Formula & System & Method & Remark & Result \\
\hline
aqueous-phase Si–O bond scission by HF + H$_{3}$O⁺ in the SiO$_{2}$ model cluster Si(OH)$_{3}$-OSi(OH)$_{3}$ & 3 further explicit waters, etchant at 1 mol/L, its parts already together, associative path & PBE0-D3(BJ)/SMD//B3LYP-D4 & this method missed its lab check & ΔG of the reactant complex vs. separated reactants (25 °C) 8.5 kJ/mol; ΔG(separated reactants → TS1) for Si-F formation with 2 H transfers at 25 °C 58.3 kJ/mol; ΔG of the first intermediate (adduct) vs. separated reactants at 25 °C 14.9 kJ/mol; free energy at 25 °C of the second activated complex (2 hydrogen transfers) relative to the sum of the individual reactant free energies 36.9 kJ/mol; second-intermediate free energy referenced to the free reactants (adduct, 25 °C) 27.9 kJ/mol; ΔG(TS3, H transfer) vs. separated reactants at 25 °C 36.0 kJ/mol \\
cleavage of the Ge–S bond by H$_{3}$PO$_{4}$ in water for the GeH$_{2}$(OH)-SGeH$_{3}$ cluster model of GeS$_{2}$ & 3 further explicit waters, etchant at 1 mol/L, direct path with no adduct & r²SCAN-D4/SMD//B3LYP-D4 & this method missed its lab check & ΔG of the reactant complex vs. separated reactants (25 °C) 14.1 kJ/mol; Gibbs energy at 25 °C of the activated complex (formation of Ge–O, rupture of Ge–S, 2 hydrogen transfers) taking the separated reactants as zero 68.9 kJ/mol; free energy of the product complex with respect to the isolated reactants at 25 °C 32.2 kJ/mol \\
aqueous reaction of the OH⁻ anion with Zn(OH)(H$_{2}$O)$_{2}$-OSn(OH)$_{3}$ (a model cluster for oxides of In, Ga, Zn or Sn, including IGZO and ITO) that breaks the Zn-O bond & 3 further explicit waters, etchant at 1 mol/L, hydrolysis & ωB97M-V/SMD//B3LYP-D4 & this method missed its lab check; includes the metal's uptake of water; the metal may hold too few waters; forms with a further bridge, which can be much lower, were left out & ΔG of the reactant complex vs. separated reactants (25 °C) -126.8 kJ/mol; ΔG(separated reactants → TS) at 25 °C for Zn–O rupture -67.1 kJ/mol; free energy of the product complex with respect to the isolated reactants at 25 °C -78.1 kJ/mol \\
HF/H$_{3}$PO$_{4}$-induced Si–O scission in Si(OSiH$_{3}$)$_{2}$F-OSiH$_{3}$ (a cluster mimicking SiO$_{2}$) in aqueous medium & 3 further explicit waters, etchant at 1 mol/L, its parts already together, associative path & r²SCAN-D4/SMD//B3LYP-D4 & this method missed its lab check & ΔG of the reactant complex vs. separated reactants (25 °C) 29.9 kJ/mol; Gibbs free energy difference ΔG at 25 °C of transition state 1 (Si-F formation accompanied by H transfer) with respect to the sum of the isolated reactants 53.7 kJ/mol; ΔG of the first intermediate (adduct) vs. separated reactants at 25 °C 37.7 kJ/mol; second-intermediate free energy referenced to the free reactants (adduct, 25 °C) 44.8 kJ/mol; Gibbs free energy change from the isolated reactants to transition state 3 (silicon–oxygen bond scission) at 25 °C 55.6 kJ/mol; free energy of the product complex with respect to the isolated reactants at 25 °C 30.7 kJ/mol \\
the aqueous cleavage of the Si-F bond of Si(OSiH3)2(OH)-F (a cluster model of fluorinated SiO2) by acid hydrolysis with H3O⁺ & 3 further explicit waters, etchant at 1 mol/L, associative path & PBE0-D3(BJ)/SMD//B3LYP-D4 & this method missed its lab check; probably too high, as the hydronium must stay beside the bond & ΔG of the reactant complex vs. separated reactants (25 °C) 32.4 kJ/mol; first transition-state free energy referenced to the reactants at infinite separation (silicon–oxygen bond formation, 25 °C) 68.2 kJ/mol; Gibbs free energy of the intermediate (adduct) relative to the separated reactants at 25 °C 64.4 kJ/mol; Gibbs free energy of TS2 (Si–F bond cleavage with H transfer) relative to the separated reactants at 25 °C 94.7 kJ/mol; free energy of the product complex with respect to the isolated reactants at 25 °C 56.8 kJ/mol \\
the aqueous cleavage of the Si-O bond of SiF3-OSiH3 (a cluster model of SiO2) by two HF & 3 further explicit waters, etchant at 1 mol/L, its parts already together, associative path & LC-ωPBE-D3(BJ)/SMD//B3LYP-D4 & this method missed its lab check & ΔG of the reactant complex vs. separated reactants (25 °C) 26.5 kJ/mol; Gibbs free energy difference ΔG at 25 °C of transition state 1 (Si-F formation accompanied by H transfer) with respect to the sum of the isolated reactants 31.2 kJ/mol; ΔG of the first intermediate (adduct) vs. separated reactants at 25 °C 12.8 kJ/mol; ΔG(isolated reactants → TS2) at 25 °C (Si-F formation and 2 H transfers in TS2) 31.7 kJ/mol; second-intermediate free energy referenced to the free reactants (adduct, 25 °C) -5.5 kJ/mol; ΔG(TS3, Si–O cleavage + H transfer) vs. separated reactants at 25 °C 18.6 kJ/mol \\
aqueous cleavage of the Sn-O bond of Sn(OH)3-OIn(OH)2(H2O) (a cluster model of an oxide of In, Ga, Zn or Sn, such as IGZO or ITO) by HCl & 3 further explicit waters, etchant at 1 mol/L, its parts already together, a path on which the metal first binds the new group & PBE0-D3(BJ)/SMD//B3LYP-D4 & this method missed its lab check; includes the metal's uptake of water; the metal may hold too few waters; forms with a further bridge, which can be much lower, were left out & ΔG of the reactant complex vs. separated reactants (25 °C) -106.0 kJ/mol; first transition-state free energy referenced to the reactants at infinite separation (tin–chlorine bond formation, 25 °C) -85.6 kJ/mol; G(intermediate) − G(separated reactants) at 25 °C (bond intact, new non-aqua ligand on the metal) -126.6 kJ/mol; Gibbs energy at 25 °C of the second transition state, where the tin–oxygen bond breaks, referenced to infinitely separated reactants -70.0 kJ/mol; free energy of the product complex with respect to the isolated reactants at 25 °C -88.6 kJ/mol \\
hydrolytic cleavage by liquid water of the Si–O bond in Si(NH$_{2}$)$_{3}$-OSiH$_{3}$ (a molecular model of SiO_xN_y) & 3 further explicit waters, in pure water, associative path & PBE0-D3(BJ)/SMD//B3LYP-D4 & this method missed its lab check & ΔG of the reactant complex vs. separated reactants (25 °C) 3.0 kJ/mol; Gibbs free energy difference ΔG at 25 °C of transition state 1 (Si-O formation accompanied by H transfer) with respect to the sum of the isolated reactants 64.0 kJ/mol; ΔG of the first intermediate (adduct) vs. separated reactants at 25 °C 63.0 kJ/mol; second-intermediate free energy referenced to the free reactants (adduct, 25 °C) -15.0 kJ/mol; ΔG(TS3, H transfer) vs. separated reactants at 25 °C 4.8 kJ/mol; Gibbs free energy of the third intermediate (adduct) relative to the separated reactants at 25 °C -10.8 kJ/mol \\
Si–Si oxidation by HO$_{2}$⁻(aq) in silicon modeled as the Si(OH)$_{3}$-SiH$_{3}$ cluster & 3 further explicit waters, etchant at 1 mol/L, multistep oxidation & LC-ωPBE-D3(BJ)/SMD//B3LYP-D4 & this method missed its lab check & ΔG of the reactant complex vs. separated reactants (25 °C) -6.5 kJ/mol; first transition-state free energy referenced to the reactants at infinite separation (silicon–oxygen bond formation, 25 °C) 21.5 kJ/mol; Gibbs free energy of the intermediate (adduct) relative to the separated reactants at 25 °C 9.5 kJ/mol; second transition-state free energy at 25 °C for silicon–oxygen bond formation with hydrogen transfer and cleavage of the Si–Si and O–O bonds, referenced to infinitely separated reactants 45.6 kJ/mol; free energy of the product complex with respect to the isolated reactants at 25 °C -548.6 kJ/mol \\
Si–Si bond-breaking reaction in H2O solution between the HF$_{2}$⁻ anion and an edge SiH$_{2}$-Si unit of the H-saturated Si10 cage representing a silicon (100) facet & 3 further explicit waters, etchant at 1 mol/L, associative path & r²SCAN-D4/SMD//B3LYP-D4 & this method missed its lab check & ΔG of the reactant complex vs. separated reactants (25 °C) 25.9 kJ/mol; ΔG(separated reactants → TS1) for Si-F formation with 2 H transfers at 25 °C 64.2 kJ/mol; ΔG of the first intermediate (adduct) vs. separated reactants at 25 °C 49.9 kJ/mol; G(INT2) − G(separated reactants) at 25 °C (bond broken, new group on the center) 81.0 kJ/mol; ΔG(TS3, H transfer) vs. separated reactants at 25 °C 75.5 kJ/mol; free energy of the product complex with respect to the isolated reactants at 25 °C -39.0 kJ/mol \\
the aqueous cleavage of the Si-Si bond of Si(SiH3)(OH)2-SiH3 (a cluster model of silicon) by NH2O⁻ & 3 further explicit waters, etchant at 1 mol/L, associative path & r²SCAN-D4/SMD//B3LYP-D4 & this method missed its lab check & ΔG of the reactant complex vs. separated reactants (25 °C) -32.0 kJ/mol; first transition-state free energy referenced to the reactants at infinite separation (silicon–oxygen bond formation, 25 °C) 4.0 kJ/mol; ΔG of the first intermediate (adduct) vs. separated reactants at 25 °C -3.7 kJ/mol; free energy of the second transition state (Si–Si bond breaking) with respect to the isolated reactants at 25 °C 2.5 kJ/mol; G(INT2) − G(separated reactants) at 25 °C (bond broken, new group on the center) -19.3 kJ/mol; ΔG(TS3, H transfer) vs. separated reactants at 25 °C -23.1 kJ/mol \\
Si-N cleavage reaction in the SiN_x wet etch by aqueous H$_{3}$PO$_{4}$ (model cluster Si(OH)$_{3}$-NH$_{2}$) & 2 further explicit waters, etchant at 1 mol/L, associative path & LC-ωPBE-D3(BJ)/SMD//B3LYP-D4 & this method missed its lab check & ΔG of the reactant complex vs. separated reactants (25 °C) -15.7 kJ/mol; first transition-state free energy referenced to the reactants at infinite separation (silicon–oxygen bond formation, 25 °C) -3.5 kJ/mol; Gibbs free energy of the intermediate (adduct) relative to the separated reactants at 25 °C -39.6 kJ/mol; Gibbs energy at 25 °C of the second transition state, where the silicon–nitrogen bond breaks, referenced to infinitely separated reactants -8.0 kJ/mol; free energy of the product complex with respect to the isolated reactants at 25 °C -71.9 kJ/mol \\
aqueous cleavage of the Si-O bond of Si(OCH3)2(CH2OC(O)(CH2CH2CH3))-OCH3 by OH⁻ & 3 further explicit waters, etchant at 1 mol/L, associative path & LC-ωPBE-D3(BJ)/SMD//B3LYP-D4 & this method missed its lab check & ΔG of the reactant complex vs. separated reactants (25 °C) 38.2 kJ/mol; Gibbs free energy difference ΔG at 25 °C of transition state 1 (Si-O formation accompanied by H transfer) with respect to the sum of the isolated reactants 70.5 kJ/mol; Gibbs free energy of the intermediate (adduct) relative to the separated reactants at 25 °C 17.9 kJ/mol; Gibbs free energy of TS2 (Si–O bond cleavage with H transfer) relative to the separated reactants at 25 °C 40.9 kJ/mol; free energy of the product complex with respect to the isolated reactants at 25 °C -12.4 kJ/mol \\
the aqueous cleavage of the Si-N bond of Si(OH)-NH at a corner of the cage Si4(NH)6, whose other corners bear H (a cluster model of silicon nitride) by HF & 3 further explicit waters, etchant at 1 mol/L, associative path & r²SCAN-D4/SMD//B3LYP-D4 & this method missed its lab check & ΔG of the reactant complex vs. separated reactants (25 °C) -12.8 kJ/mol; first transition-state free energy referenced to the reactants at infinite separation (silicon–fluorine bond formation, 25 °C) 7.0 kJ/mol; Gibbs free energy of the intermediate (adduct) relative to the separated reactants at 25 °C -47.4 kJ/mol; Gibbs energy at 25 °C of the second transition state, where the silicon–nitrogen bond breaks, referenced to infinitely separated reactants -44.8 kJ/mol; free energy of the product complex with respect to the isolated reactants at 25 °C -119.2 kJ/mol \\
cleavage of the Zr–O bond by H$_{2}$SO$_{4}$ in water for the Zr(OH)$_{3}$-OZr(OH)$_{3}$ cluster model of ZrO$_{2}$ & 3 further explicit waters, etchant at 1 mol/L, its parts already together, a path on which the metal first binds the new group & r²SCAN-D4/SMD//B3LYP-D4 & this method missed its lab check; includes the metal's uptake of water; the metal may hold too few waters; forms with a further bridge, which can be much lower, were left out & ΔG of the reactant complex vs. separated reactants (25 °C) -111.4 kJ/mol; first transition-state free energy referenced to the reactants at infinite separation (zirconium–oxygen bond formation, 25 °C) -83.5 kJ/mol; G(first intermediate) − G(separated reactants) at 25 °C (intermediate with the bond intact and a new non-water group on the metal) -143.9 kJ/mol; relative free energy of the bond-intact second intermediate bearing a new non-aqua ligand on the metal (25 °C, sum of isolated reactants set to zero) -116.6 kJ/mol; Gibbs free energy change from the isolated reactants to transition state 3 (zirconium–oxygen bond scission) at 25 °C -98.5 kJ/mol; free energy of the product complex with respect to the isolated reactants at 25 °C -107.1 kJ/mol \\
Si-N bond-breaking reaction in wet etching of silicon nitride by aqueous HF plus H$_{3}$O⁺ (cluster model Si(NHSiH$_{3}$)$_{2}$(NH$_{2}$)-NH$_{2}$) & 3 further explicit waters, etchant at 1 mol/L, its parts already together, associative path & r²SCAN-D4/SMD//B3LYP-D4 & this method missed its lab check & ΔG of the reactant complex vs. separated reactants (25 °C) -27.9 kJ/mol; ΔG(separated reactants → TS1) for Si-F formation with 2 H transfers at 25 °C -14.3 kJ/mol; ΔG of the first intermediate (adduct) vs. separated reactants at 25 °C -63.0 kJ/mol; second-intermediate free energy referenced to the free reactants (adduct, 25 °C) -99.5 kJ/mol; free energy of the product complex with respect to the isolated reactants at 25 °C -151.9 kJ/mol \\